trigonal SnHfS$_4$ [No. 156], substitutional phosphorus impurity at the sulfur site (PS) (site 1 of 4), 1 in 16
functional: HSEsol
remark: doubtful
cell spin magnetic moment: 0.013 Bohr magnetons
largest on-site spin moment: 0.003 Bohr magnetons

trigonal W$_2$S$_3$Se [No. 156], substitutional antimony impurity at the selenium site (SbSe) (site 1 of 2), 1 in 6
functional: PBE+D3(BJ)
remark: doubtful: the moment doesn't fit the electron count, so bands are partly filled on this k-mesh
cell spin magnetic moment: 0.757 Bohr magnetons
largest on-site spin moment: 0.094 Bohr magnetons

trigonal MoW$_3$SSe$_7$ [No. 156], neutral tungsten monovacancy (VW) (site 2 of 3), 36-atom cell
functional: r²SCAN+D3(BJ)
remark: doubtful: the moment doesn't fit the electron count, so bands are partly filled on this k-mesh
cell spin magnetic moment: 0.739 Bohr magnetons
largest on-site spin moment: 0.091 Bohr magnetons

GeCu2O4 [Fddd], Sb substituting for Cu, 1 in 8
functional: PBEsol
remark: doubtful
cell spin magnetic moment: 0.086 Bohr magnetons

AlCl3 (aluminum chloride) [No. 167], Al(i)[0], calculated in a cell of 32 atoms
functional: PBE
remark: doubtful
cell spin magnetic moment: 0.406 Bohr magnetons
largest on-site spin moment: 0.051 Bohr magnetons

Ga4P3As [R3m], Sn substituting for P (site 1 of 3), 1 in 12
functional: PBEsol
remark: doubtful: the moment doesn't fit the electron count, so bands are partly filled on this k-mesh
cell spin magnetic moment: 0.556 Bohr magnetons
largest on-site spin moment: 0.125 Bohr magnetons

zinc blende GaP, neutral phosphorus interstitial (P$_{\mathrm{i}}$), 32-atom cell
functional: LAK
cell spin magnetic moment: 0.996 Bohr magnetons
largest on-site spin moment: 0.119 Bohr magnetons

tetragonal ZnNaAs [No. 129], substitutional lead impurity at the zinc site (PbZn), 1 in 8
functional: LDA
cell spin magnetic moment: 0.000 Bohr magnetons
largest on-site spin moment: 0.000 Bohr magnetons

hexagonal BN [No. 187], neutral boron monovacancy (VB) (site 2 of 2), 48-atom cell
functional: rVV10
cell spin magnetic moment: 3 Bohr magnetons
largest on-site spin moment: 0.405 Bohr magnetons

trigonal In$_4$TeSe$_2$S [No. 156], substitutional bismuth impurity at the tellurium site (BiTe), 1 in 4
functional: PBE+D3(BJ)
remark: doubtful: the moment doesn't fit the electron count, so bands are partly filled on this k-mesh
cell spin magnetic moment: 0.690 Bohr magnetons
largest on-site spin moment: 0.185 Bohr magnetons

trigonal AlIn$_3$PAs$_3$ [No. 156], neutral indium monovacancy (VIn) (site 1 of 3), 32-atom cell
functional: PBE+D3
remark: doubtful
cell spin magnetic moment: 0.918 Bohr magnetons

trigonal SnGe$_9$Si$_2$ [No. 156], substitutional gallium impurity at the tin site (GaSn), 1 in 4
functional: PBEsol
remark: doubtful: the moment doesn't fit the electron count, so bands are partly filled on this k-mesh
cell spin magnetic moment: 0.614 Bohr magnetons
largest on-site spin moment: 0.026 Bohr magnetons

monoclinic Mo$_3$WS$_5$Se$_3$ [No. 6], substitutional chlorine impurity at the selenium site (ClSe) (next to 3 Mo), 1 in 6
functional: PBE+D3(BJ)
remark: doubtful
cell spin magnetic moment: 0.217 Bohr magnetons
largest on-site spin moment: 0.048 Bohr magnetons

Al2PAs [Cm], Sn substituting for As (site 3 of 3), 8.33% Sn
functional: RPBE+D3
remark: doubtful: the moment doesn't fit the electron count, so bands are partly filled on this k-mesh
cell spin magnetic moment: 0.761 Bohr magnetons
largest on-site spin moment: 0.106 Bohr magnetons

tetragonal ZrHfO$_4$ [No. 115], substitutional tantalum impurity at the hafnium site (TaHf), 1 in 4
functional: PBEsol
remark: doubtful: the moment doesn't fit the electron count, so bands are partly filled on this k-mesh
cell spin magnetic moment: 0.716 Bohr magnetons
largest on-site spin moment: 0.495 Bohr magnetons

monoclinic H$_4$MnO$_2$Cl$_2$ [No. 12], substitutional selenium impurity at the chlorine site (SeCl), 1 in 8
functional: PBEsol+U
remark: not the ground state
cell spin magnetic moment: 19 Bohr magnetons
largest on-site spin moment: 4.662 Bohr magnetons

rhombohedral GeSi$_3$ [No. 160], neutral silicon monovacancy (VSi) (next to 3 Ge and 1 Si), 28-atom cell
functional: PBEsol
remark: doubtful
cell spin magnetic moment: 0.220 Bohr magnetons
largest on-site spin moment: 0.036 Bohr magnetons

beta-SbO$_2$, substitutional germanium impurity at the antimony site (GeSb) (4-fold site), 1 in 12
functional: PBEsol
cell spin magnetic moment: 1 Bohr magnetons

bismuth iron aluminum oxide (Bi2FeAlO6) [#146], Si-for-Al substitution (Si_Al), substituted fraction x = 1/4
functional: PBEsol
cell spin magnetic moment: 19 Bohr magnetons
largest on-site spin moment: 3.907 Bohr magnetons

In4TeSeS2 [P3m1], Sb substituting for Te, under -1.5% of biaxial strain in the (0001) plane (on the ordered crystal's own axes), 1 in 4
functional: PBE+D3(BJ)
remark: doubtful: the moment doesn't fit the electron count, so bands are partly filled on this k-mesh
cell spin magnetic moment: 0.556 Bohr magnetons
largest on-site spin moment: 0.125 Bohr magnetons

Mg2Zn3S5 [R3m], Sb substituting for Mg (site 2 of 2), 1 in 8
functional: PBEsol
cell spin magnetic moment: 1 Bohr magnetons
largest on-site spin moment: 0.201 Bohr magnetons

tetragonal Ga$_2$S$_2$Te [No. 109], substitutional arsenic impurity at the tellurium site (AsTe), 12.5% As
functional: r²SCAN
cell spin magnetic moment: 1 Bohr magnetons
largest on-site spin moment: 0.358 Bohr magnetons

rhombohedral ZnCdMg$_2$S$_4$ [No. 160], substitutional phosphorus impurity at the sulfur site (PS) (next to 1 Mg and 3 Zn), 1 in 16
functional: MS2
remark: doubtful
cell spin magnetic moment: 1 Bohr magnetons
largest on-site spin moment: 0.292 Bohr magnetons

tetragonal NbAlO$_4$ [No. 119], neutral aluminum on the niobium site (AlNb), 30-atom cell
functional: AM05
cell spin magnetic moment: 2 Bohr magnetons
largest on-site spin moment: 0.614 Bohr magnetons